Simulation summary

hybrid DFT (HSE06) run on alpha-quartz SiO2 (space group P3221), vacancy of O, charge +1, spin 1/2, about C1 symmetry, nucleus: O with 2 Si at 1.61 Å, 4.2 Å from the atom with the most spin, mean of 2 alike (remark: this charge is never the stable one) finished: ¹⁷O principal hyperfine coupling constant (smallest in magnitude) = -3.21 MHz, ¹⁷O principal hyperfine coupling constant (middle by magnitude) = -3.26 MHz, principal component of A(¹⁷O) with the largest absolute value = -4.31 MHz, core contribution to the ¹⁷O Fermi contact term = 0.14 MHz